DFT results

We ran transition-state theory on r2SCAN+rVV10 on one HF molecule in densified non-crystalline SiO2 (at the bottleneck of one simulation cell, within a ring of 10 Si and 10 O, centered 2.1 Å from the nearest atom of the unperturbed glass, shortest contact H···O 1.61 Å) (remark: not checked against measurements; the glass is a bond-switching model; uncertain by an order of magnitude or more; a real film may be far more permeable) and found that its log10 of the permeability in mol/(m s Pa) (that cell's, dilute gas, 200 °C) is -18.4, its log10 of the permeability in mol/(m s Pa) (that cell's, dilute gas, 400 °C) is -17.4 and its log10 of the permeability in mol/(m s Pa) (that cell's, dilute gas, 900 °C) is -16.4.
When one HCl molecule in amorphous SiOCN with 11 at.% H (Si40O40N18C10H14 model) (at one cell's bottleneck, in a ring of 8 Si, 1 C, 2 N and 5 O atoms, centred 2.19 Å from the nearest atom of the undisturbed glass, closest contact H to H 2.09 Å) is calculated with transition-state theory on r2SCAN+rVV10 (remark: not checked against measurements; the glass is a bond-switching model; for the intact gas, which may also react with the glass; uncertain by an order of magnitude or more; a real film may be far more permeable), the log10 of the permeability in mol/(m s Pa) (that cell's, dilute gas, 200 °C) is -20.9 and the log10 of the permeability in mol/(m s Pa) (that cell's, dilute gas, 400 °C) is -19.1.
When one NO molecule in Si27C18O45H54 supercell representing low-k OSG (SiCOH) with 2 terminal methyls per 3 Si is calculated with transition-state theory on PBE0-D3(BJ) on r2SCAN+rVV10 geometries (remark: not checked against measurements; the glass is a bond-switching model; the search can miss sites where the gas takes an electron or reacts; uncertain by an order of magnitude or more; a real film may be far more permeable; in some cells one of the path's saddles is unconfirmed, so the barrier may be too low, or the top is approximate, as no saddle converged, or what the saddle joins is unconfirmed), the log10 of the permeability in mol/(m s Pa) (dilute gas, 25 °C, median over 5 cells) is -17.4, the log10 of the permeability in mol/(m s Pa) (dilute gas, 200 °C, median over 5 cells) is -16.3 and the log10 of the permeability in mol/(m s Pa) (dilute gas, 400 °C, median over 5 cells) is -15.7.
We ran transition-state theory on r2SCAN+rVV10 on one H2O molecule in OSG network (SiCOH) of composition Si30C10O55H30 with a third as many CH3 groups as silicon atoms (at the bottleneck of one simulation cell, within a ring of 10 Si and 10 O, centered 2.58 Å from the nearest atom of the unperturbed glass, shortest contact H···O 1.86 Å) (remark: not checked against measurements; the glass is a bond-switching model; may hold only below about 10^4 Pa; uncertain by an order of magnitude or more; a real film may be far more permeable) and found that its log10 of the permeability in mol/(m s Pa) (that cell's, dilute gas, 25 °C) is -15.5.
We ran transition-state theory on r2SCAN+rVV10 on one Xe atom in BPSG (Si28B6P4O75 model, Si:B:P = 14:3:2) (single-cell bottleneck in a ring containing 5 silicon, 2 phosphorus and 7 oxygen atoms, center-to-nearest-atom distance 0.87 Å in the pristine glass, closest approach 2.87 Å between Xe and O) (remark: not checked against measurements; the glass is a bond-switching model; bonds of the glass change; counted from a lower form of the glass; uncertain by an order of magnitude or more; a real film may be far more permeable) and found that its log10 of the permeability in mol/(m s Pa) (that cell's, dilute gas, 25 °C) is -48.0, its log10 of the permeability in mol/(m s Pa) (that cell's, dilute gas, 200 °C) is -35.6, its log10 of the permeability in mol/(m s Pa) (that cell's, dilute gas, 400 °C) is -29.3 and its log10 of the permeability in mol/(m s Pa) (that cell's, dilute gas, 900 °C) is -22.9.